First-principles data

## orthorhombic Cs4PuCl6 (No. 64)
r²SCAN+U results
absolute difference between majority- and minority-spin VBM energies: 4.97 eV
fully spin-polarised energy range at the bottom of the conduction band: 0.11 eV